Simulation summary

Compound, Space group, Method, Result
NbCuO3, P21/c, DFT (r2SCAN), hole mass (along b) 1.8 m_e; hole mass (at 31° from a) 3.6 m_e; hole mass (at 31° from the normal to the ab plane) 9.6 m_e
K2Nd(NO3)5·2H2O, Fdd2, DFT (r2SCAN), hole mass (along b) 28 m_e; hole mass (along c) 43 m_e; hole mass (along a) 44 m_e